TiZnGa2 (P4/mmm, #123), (101) surface plane by r²SCAN+rVV10 -> surface formation energy 1.75 J/m2
FeSiB (C2/m, #12), (11-1) surface plane by r²SCAN -> surface formation energy 1.80 J/m2
Ag2CdSiSe2S2 (C2, #5) by r²SCAN -> density 5.04 g/cc, ΔE vs. competing phases 33 meV atom⁻¹, atomisation energy per atom 3.30 eV/atom
Ti2CuIn (I4/mmm, #139) by r²SCAN+rVV10 -> maximum atomic magnetic moment μ_max 0.88 Bohr magnetons, J_s 0.00 T, absolute spin polarisation at the Fermi level 0.00 %, lowest energy among non-FM spin configurations, referenced to FM -17 meV per magnetic atom